With PBE, we obtain for InBiTaSbO₈ (space group Cm) (remark: doubtful: it includes the strain energy of another functional's geometry) an energy of mixing from Bi2TaSbO8 and In2TaSbO8 in the Cm structure of 16.41 meV/atom.